Computed values

## La2SnO4 (space group C2/c)
r2SCAN+rVV10 results
volume per atom: 17.7 Å^3/atom

## Ba₃IrO₆ (space group P6₃/mmc, no. 194)
r2SCAN meta-GGA results
volume per atom: 18.0 Å^3/atom

## Ag2ScSbO5 (space group Pnna)
r2SCAN+rVV10 results
volume per atom: 12.9 Å^3/atom

## Mg₂TiO₃(SeO₃) (space group P1̄, no. 2), without spin polarization
r2SCAN+rVV10 results
volume per atom: 11.9 Å^3/atom

## Zr₂SnO₆ (space group P1̄, no. 2)
r2SCAN+rVV10 results
volume per atom: 11.8 Å^3/atom

## SiB₂O₅ (space group P1̄, no. 2), without spin polarization
r2SCAN+rVV10 results
volume per atom: 11.4 Å^3/atom

## Ce₂H₄Se (space group R3̄m, no. 166)
r2SCAN meta-GGA results
volume per atom: 14.7 Å^3/atom

## CuCo₂Se₂ (space group P4̄m2, no. 115)
r2SCAN meta-GGA results
volume per atom: 17.4 Å^3/atom

## PbSn₇S₈ (space group R3, no. 146)
r2SCAN+rVV10 results
volume per atom: 26.5 Å^3/atom

## Y₂RuO₆ (space group P2/c, no. 13)
r2SCAN+rVV10 results
volume per atom: 12.2 Å^3/atom

## Fe₄CoPd₃ (space group Im3̄m, no. 229)
r2SCAN meta-GGA results
volume per atom: 13.4 Å^3/atom

## SrIn₂WTe₆ (space group P1̄, no. 2)
r2SCAN meta-GGA results
volume per atom: 36.4 Å^3/atom